First-principles data

Compound, Symmetry, Method, Result
HfTi₂Au₆, "C2/m, no. 12", r²SCAN, "electrons per atom (filled shells, Hf 5d) 3.1; band centre from the Fermi level (filled shells, Hf 5d) -3.53 eV; electrons per atom (filled shells, Ti 3d) 2.9; band centre from the Fermi level (filled shells, Ti 3d) -1.91 eV; electrons per atom (filled shells, Au 5d) 9.6; band centre from the Fermi level (filled shells, Au 5d) -5.33 eV"
CaIr2Zn4, I4/mmm, r²SCAN, volume 15.6 Å³ per atom